Computed values

Compound  Space group  Theory  Hyperbolic window width [eV]  Mean imaginary part of the interband dielectric function from 800 to 2500 nm
Dy6Ni2Sn  Immm  DFT-r2SCAN  0.00  39
Ga2Au2Mg2Ca  R-3m, No. 166  DFT-r2SCAN  0.00  30